Calculated properties

Calculations on an O-Hf2 dangling bond near the amorphous-HfO2/monolayer-WS2 heterointerface (within non-crystalline HfO2, 1.2 Å from interface no. 1) with HISS (remark: one site in one model; one charge is only metastable; the glass itself may hold the carrier; the same calculation in HSE06 missed its lab check) yield a transition level above valence band of monolayer WS2 (+1/-1) of -0.07 eV and a transition level above valence band of monolayer WS2 (0/-1) of -0.27 eV.